DFT results

r²SCAN run on AgHoSn (P6_3mc) finished: interband ε_2 at 3 eV = 13, interband ε_2 at 5 eV = 8.1
r²SCAN run on AlAuCu14 (Amm2) finished: d_NN(Cu–Cu) = 2.50 angstrom, NN Au–Al separation = 2.57 angstrom
r²SCAN run on La2P7Ru12 (P-6) finished: average La Bader charge = 1.52 e, average Ru Bader charge = -0.05 e, average P Bader charge = -0.35 e
r²SCAN run on AlGe2In2RhSc3 (Amm2) finished: cell volume per atom = 18.9 Å^3/atom
r²SCAN shifted to the HSE06 gap run on Na2O7Si3 (C2/c) finished: direct absorption onset at α = 1 μm⁻¹ = 7.35 eV, theoretical optical absorption onset relative to E_g = 0.53 eV, direct absorption onset at α = 10 μm⁻¹ = 8.44 eV, direct-transition absorption coefficient α(589 nm) = 0.00 per μm, photovoltaic efficiency limit of a 0.5 μm film from direct optical transitions = 0.0 %
HSE06 run on RbCdInF6 (Imma) finished: theoretical min. direct gap = 5.37 eV, theoretical band gap including spin-orbit coupling = 5.36 eV
r²SCAN+rVV10 run on BCsK2Se3 (Pmmn) finished: magnitude of e²qQ/h at the K site = 2.75 MHz, highest K NQR frequency = 1.39 MHz, principal component of the electric field gradient at the boron site = 2.23 ×10²¹ V/m², B quadrupolar asymmetry parameter η_Q = 0.07, magnitude of e²qQ/h at the B site = 2.19 MHz, highest B NQR frequency = 1.10 MHz
r²SCAN run on Co4Ga2Nb3 (P-3m1) finished: average atomic basin volume of niobium from Bader analysis = 14.1 Å^3, average atomic basin volume of cobalt from Bader analysis = 13.3 Å^3, average atomic basin volume of gallium from Bader analysis = 13.8 Å^3